Calculated properties

Ia-3 Sc2O3(110)/Pmc2_1 ScAlN2(010) [wurtzite (10-10)], lattice match 2 by r2SCAN+rVV10 with HSE06 band edges -> valence band offset (Sc2O3 relative to ScAlN2) -1.95 eV, conduction band offset (Sc2O3 relative to ScAlN2) -0.479 eV
Fm-3m Cs2PtCl6(111)/P-3m1 HfS2(0001) by r2SCAN+rVV10 with HSE06 band edges -> valence band offset (Cs2PtCl6 relative to HfS2) -0.642 eV, conduction band offset (Cs2PtCl6 relative to HfS2) 0.667 eV
F-43m ZnTe(110)/Fd-3m La2Hf2O7(110) by r2SCAN+rVV10 with HSE06 band edges -> valence band offset (ZnTe relative to La2Hf2O7) 2.42 eV, conduction band offset (ZnTe relative to La2Hf2O7) -1.45 eV
P212121 BaGeO3(001) on Fm-3m MgO(100) by r2SCAN+rVV10 with HSE06 band edges -> valence band offset (BaGeO3 relative to MgO) -2.14 eV, conduction band offset (BaGeO3 relative to MgO) -3.33 eV
P-3m1 CaCd2As2(10-11)/Fm-3m PbS(100) by r2SCAN+rVV10 with HSE06 band edges -> valence band offset (CaCd2As2 relative to PbS) 0.447 eV, conduction band offset (CaCd2As2 relative to PbS) 0.909 eV
Fm-3m HfO2(110)/F-43m CuI(110) by r2SCAN+rVV10 with HSE06 band edges -> valence band offset (HfO2 relative to CuI) -3.28 eV, conduction band offset (HfO2 relative to CuI) -0.399 eV
I-42d ZnSnAs2(110)/P4mm BaTiO3(100), lattice match 3 by r2SCAN+rVV10 with HSE06 band edges -> valence band offset (ZnSnAs2 relative to BaTiO3) 2.36 eV, conduction band offset (ZnSnAs2 relative to BaTiO3) -0.286 eV
R-3m Bi2Se3(0001)/C2/c BiVO4(010) by r2SCAN+rVV10 with HSE06 band edges -> valence band offset (Bi2Se3 relative to BiVO4) 1.62 eV, conduction band offset (Bi2Se3 relative to BiVO4) -1.30 eV
Fddd Ag2SO4(111)/P4_2/mnm SnO2(100), lattice match 2 by r2SCAN+rVV10 with HSE06 band edges -> valence band offset (Ag2SO4 relative to SnO2) 1.22 eV, conduction band offset (Ag2SO4 relative to SnO2) 1.53 eV
Pnnm PtO2(110)/F-43m ThNiSn(100) by r2SCAN+rVV10 with HSE06 band edges -> valence band offset (PtO2 relative to ThNiSn) -1.01 eV, conduction band offset (PtO2 relative to ThNiSn) 0.866 eV
Ama2 Sr2GeSe4(010) on Pn-3m Cu2O(110) by r2SCAN+rVV10 with HSE06 band edges -> valence band offset (Sr2GeSe4 relative to Cu2O) -1.04 eV, conduction band offset (Sr2GeSe4 relative to Cu2O) -0.354 eV
P4/nmm LaOF(100) on I-42d CuGaS2(101) by r2SCAN+rVV10 with HSE06 band edges -> valence band offset (LaOF relative to CuGaS2) -2.42 eV, conduction band offset (LaOF relative to CuGaS2) 1.79 eV